Simulation summary

Ir₂Hf [Fd3̄m] was studied in GGA-PBEsol, where its volume equals 16.3 Å³ per atom.